First-principles data

formula, symmetry, system, theory, remark, result
GdNiAl, "P6̄2m, hexagonal", -, DFT (r2SCAN), -, density of states within about 0.2 eV of the Fermi energy 0.719 states/eV per atom; spin polarization near the Fermi level 2.99 %; modulus of rigidity (Hill average) 37.00 GPa; polycrystalline Young's modulus (Hill) 98.15 GPa; elastic stiffness c11 133.1 GPa; elastic stiffness c12 58.59 GPa
Fe₂PdNi₂ (100), "P4/mbm, tetragonal", 10.1 Å film, TASK, -, density of states within about 0.2 eV of the Fermi energy 0.532 states/eV per atom; spin polarization near the Fermi level -53.50 %; largest local spin magnetic moment μ_spin 3.367 Bohr magnetons
FePt₄, "R3̄m, rhombohedral", -, DFT (r2SCAN), -, density of states within about 0.2 eV of the Fermi energy 0.932 states/eV per atom; spin polarization near the Fermi level -7.33 %; largest local spin magnetic moment μ_spin 3.290 Bohr magnetons
Cu3Au-type NbIr₃ (311), -, 3.5 Å film, hybrid DFT (HSE06), -, density of states within about 0.2 eV of the Fermi energy 0.685 states/eV per atom
Rh₂AgSi, "P4/mmm, tetragonal", -, hybrid DFT (HSE06), -, density of states within about 0.2 eV of the Fermi energy 0.342 states/eV per atom; mean magnitude of the group velocity on the Fermi surface 6.476 10⁵ m/s
Ca3RhCu, Pmmn, "(100) surface, 12.6 Å film", hybrid DFT (HSE06), doubtful, density of states within about 0.2 eV of the Fermi energy 0.500 states/eV per atom
hexagonal chromium heminitride, -, -, HSE12s, "doubtful: the cells may be in different spin or electronic states, so their differences needn't come from the stated change", density of states within about 0.2 eV of the Fermi energy 0.298 states/eV per atom
Ti3TaIn2, P-3m1, "(11-20) surface, 9.3 Å film", DFT-PBEsol, -, density of states within about 0.2 eV of the Fermi energy 1.168 states/eV per atom
Sc₃Zn₂Ga (110), "P4/mmm, tetragonal", 4.7 Å film, DFT-PBEsol, -, density of states within about 0.2 eV of the Fermi energy 1.368 states/eV per atom
PdNiIn₃ (101̄0), "P3̄m1, trigonal", 11.5 Å film, hybrid DFT (HSE06), -, density of states within about 0.2 eV of the Fermi energy 0.357 states/eV per atom
VSnSe₄, "C2/m, monoclinic", "free-standing 2D crystal, 1 layer", rVV10, -, density of states within about 0.2 eV of the Fermi energy 0.516 states/eV per atom; spin polarization near the Fermi level 41.88 %; largest local spin magnetic moment μ_spin 1.148 Bohr magnetons
α-iron disilicide (001), -, 5.1 Å film, DFT (LDA), -, density of states within about 0.2 eV of the Fermi energy 0.516 states/eV per atom